With r2SCAN + spin-orbit coupling, we obtain for C8H4N8 (space group P2_1) a spin-splitting energy ΔE (VB) of 0.00 meV and a magnitude of the conduction-band spin splitting of 0.00 meV. Calculations on Hg2GeSiP4 (space group I-4) with r2SCAN + spin-orbit coupling yield a spin-splitting energy ΔE (VB) of 2 meV, a valence-band spin-splitting coefficient α of 0.11 eV Å, a magnitude of the conduction-band spin splitting of 0.00 meV and a conduction band spin splitting parameter αc of 0.14 eV Å. Calculations on Zn3OF4 (space group Cc) with r2SCAN + spin-orbit coupling yield a spin-splitting energy ΔE (VB) of 0.00 meV and a magnitude of the conduction-band spin splitting of 0.00 meV. Calculations on Tl2GeBr4 (space group C2/m) with r2SCAN + spin-orbit coupling yield a spin-splitting energy ΔE (VB) of 0.00 meV, a valence-band spin-splitting coefficient α of 0.00 eV Å, a magnitude of the conduction-band spin splitting of 0.00 meV and a conduction band spin splitting parameter αc of 0.00 eV Å. With r2SCAN + spin-orbit coupling, we obtain for C4H5N2SCl (space group Cmcm) a spin-splitting energy ΔE (VB) of 0.00 meV, a valence-band spin-splitting coefficient α of 0.00 eV Å, a magnitude of the conduction-band spin splitting of 0.00 meV and a conduction band spin splitting parameter αc of 0.00 eV Å. With r2SCAN + spin-orbit coupling, we obtain for AuO (space group P2_1/c) a spin-splitting energy ΔE (VB) of 0.00 meV, a valence-band spin-splitting coefficient α of 0.00 eV Å, a magnitude of the conduction-band spin splitting of 0.00 meV and a conduction band spin splitting parameter αc of 0.00 eV Å. With r2SCAN + spin-orbit coupling, we obtain for Tl2CdInCl5 (space group Immm) a spin-splitting energy ΔE (VB) of 0.00 meV, a valence-band spin-splitting coefficient α of 0.00 eV Å, a magnitude of the conduction-band spin splitting of 0.00 meV and a conduction band spin splitting parameter αc of 0.00 eV Å. Calculations on LaCuMgSe3 (space group P2_1/m) with r2SCAN + spin-orbit coupling yield a spin-splitting energy ΔE (VB) of 0.00 meV, a valence-band spin-splitting coefficient α of 0.00 eV Å, a magnitude of the conduction-band spin splitting of 0.00 meV and a conduction band spin splitting parameter αc of 0.00 eV Å.